DFT results

r²SCAN+rVV10 gives the (101̄1) Be surface (space group #194) a work function φ of 5.12 eV. In experiments on Be (hcp, P63/mmc), the work function is 4.98 eV.

DFT (PBEsol) gives Ta₄SiC₂ (space group #63) a bulk modulus B0 of 267 GPa.